Calculated properties

Q: What does DFT-HSE06 give for MnAl2Te4 in I-4?
A: The narrowing of the HSE06 gap on aligning the spins is 0.42 eV and the HSE06 gap with parallel spins is 2.12 eV.

Q: What does DFT-HSE06 give for SmTbMn2O6 in Pmc21 (remark: 4f levels left out)?
A: The narrowing of the HSE06 gap on aligning the spins is 0.85 eV and the HSE06 gap with parallel spins is 1.75 eV.